compound; symmetry; functional; result
Ti6FeSn2; P-62m; r2SCAN meta-GGA; "Ti 3d PDOS per atom integrated over occupied states 2.9; mean energy of the filled titanium 3d states measured from the Fermi level -1.37 eV; Fe 3d PDOS per atom integrated over occupied states 6.9; mean energy of the filled iron 3d states measured from the Fermi level -2.10 eV; Sn 5s PDOS per atom integrated over occupied states 1.4; mean energy of the filled tin 5s states measured from the Fermi level -8.02 eV"
CaLa6Rh4; P1; r2SCAN meta-GGA; "average Bader volume per Ca atom 16.3 Å³; average Bader volume per La atom 28.2 Å³; average Bader volume per Rh atom 31.5 Å³"
K2CoCr4O14·2H2O; P-1; r2SCAN+U; "average Bader charge of K 0.91 e; average Bader charge of Co 1.54 e; average Bader charge of Cr 2.19 e; average Bader charge of O -0.92 e; average Bader charge of H 0.63 e"
Ce3GaS6; Cmc21; r2SCAN meta-GGA; "width of the fully spin-polarized energy window below the VBM 1.54 eV; onset of opposite-spin states above the bottom of the conduction band 0.35 eV"
In2SnSe4; C2/m; r2SCAN+rVV10; "interband contribution to ε_2 at 0.5 eV 0.03; interband contribution to ε_2 at 0.75 eV 0.67; interband contribution to ε_2 at 1 eV 6.4; interband contribution to ε_2 at 1.25 eV 8.4; interband contribution to ε_2 at 1.5 eV 6.6; interband contribution to ε_2 at 2 eV 5.8"
Pd2IrO6; Pnnm; r2SCAN meta-GGA; "resistivity × MFP, worst axis 74.3 ×10⁻¹⁶ Ω m²; spin polarization P of the electric current -97 %"
Cs3InBr6; P42/m; r2SCAN+rVV10 shifted to the HSE06 gap; "optical absorption edge at 1 μm⁻¹ (direct transitions only) 4.03 eV; calculated optical absorption onset relative to E_g 0.20 eV; optical absorption edge at 10 μm⁻¹ (direct transitions only) 4.48 eV; direct contribution to the absorption coefficient at 589 nm 0.00 per μm; ideal solar conversion efficiency of a 0.5 micron thick PV cell without phonon-assisted absorption 0.0 %"
NiRhCuGe; F-43m; r2SCAN meta-GGA; average volume per atom 12.3 Å^3/atom